tetragonal N3Ta4 (I4/mmm, No. 139), interstitial rhenium (Re_i) diffusion, vacancy-ordered B1 superstructure by r²SCAN => Bader charge of Re (at the transition state) -0.97 e, magnetic moment of Re (at the transition state) 0 μB, relaxation volume (at the transition state) 25.3 Å³, shortest Re-N distance (at the transition state) 2.29 Å, shortest Re-Ta distance (at the transition state) 2.36 Å
TaN (P-6m2), Re migration by the interstitial mechanism by r²SCAN => Bader charge of Re (at the transition state) -0.53 e, magnetic moment of Re (at the transition state) 0.17 μB, relaxation volume (at the transition state) 28.4 Å³, shortest Re-N distance (at the transition state) 1.95 Å, shortest Re-Ta distance (at the transition state) 2.28 Å